ZrTiN<sub>2</sub>Cl<sub>2</sub> (Pmm2) by PBE+D3(BJ) (remark: doubtful) -> harmonic average of the effective mass of holes over crystal directions 0.479 m0